Simulation summary

alpha-quartz O₂Si (P3₂21), C atom occupying an O lattice site, charge +1, spin 1/2, about C1 symmetry, nucleus: Si with 3 O at 1.61 to 1.64 Å and 1 C at 1.85 Å, 1.85 Å from the atom with the most spin by DD-PBE0 on HSE06 geometries (remark: this charge is never the stable one; the isotropic part lacks core polarization) → isotropic ²⁹Si hyperfine coupling a 39.4 MHz, axial ²⁹Si hyperfine coupling b (A∥ = a + 2b) -2.78 MHz
4H-CSi, complex of a Si vacancy and a F atom occupying a C lattice site, 4H polytype, charge 0, spin 1/2, on the hexagonal site of C and the quasi-cubic site of Si, about C1 symmetry, nucleus: Si with 4 C at 1.83 to 1.90 Å, 1.83 Å from the atom with the most spin, the highest in isotropic coupling's size of 3 such by DD-PBE0 on HSE06 geometries (remark: the isotropic part lacks core polarization) → isotropic ²⁹Si hyperfine coupling a 28.3 MHz, axial ²⁹Si hyperfine coupling b (A∥ = a + 2b) 0.82 MHz
diamond cubic Si (Fd-3m), B on Si's site next to interstitial Cr, charge +1, spin 2, about Cs symmetry, nucleus: Si with 1 B at 2.19 Å, 3 Si at 2.38 to 2.45 Å and 1 Cr at 2.61 Å, 2.61 Å from the atom with the most spin by PBEsol on HSE06 geometries (remark: the isotropic part lacks core polarization) → isotropic ²⁹Si hyperfine coupling a 2.16 MHz, axial ²⁹Si hyperfine coupling b (A∥ = a + 2b) -1.93 MHz
beta-N₄Si₃, C atom occupying a N lattice site, charge 0, spin 1/2, on the N site with 3 Si at a mean 1.73 Å, about C3h symmetry, nucleus: Si with 3 N at 1.73 to 1.74 Å and 1 C at 1.81 Å, 1.81 Å from the atom with the most spin, mean of 3 alike by HSE06 (remark: the isotropic part lacks core polarization) → isotropic ²⁹Si hyperfine coupling a 37.4 MHz, axial ²⁹Si hyperfine coupling b (A∥ = a + 2b) -1.31 MHz
Si2N2O (Cmc21), O on N's site next to a vacancy of N, charge -1, spin 1/2, about C1 symmetry, nucleus: Si with 1 O at 1.70 Å, 1 N at 1.88 Å and 2 Si at 2.25 to 2.36 Å, with the most spin by DD-PBE0 on HSE06 geometries (remark: the isotropic part lacks core polarization) → isotropic ²⁹Si hyperfine coupling a -465 MHz, axial ²⁹Si hyperfine coupling b (A∥ = a + 2b) -25.1 MHz
zinc blende Si₀.₅Ge₀.₅, complex of H in an interstitial position and a P atom occupying a Si lattice site, an ordered alloy, charge +1, spin 1/2, about C3v symmetry, nucleus: Si with 4 Ge at 2.36 to 2.40 Å, 2.36 Å from the atom with the most spin, mean of 3 alike by PBEsol on HSE06 geometries (remark: this charge is never the stable one; the isotropic part lacks core polarization) → isotropic ²⁹Si hyperfine coupling a 5.51 MHz, axial ²⁹Si hyperfine coupling b (A∥ = a + 2b) -1.47 MHz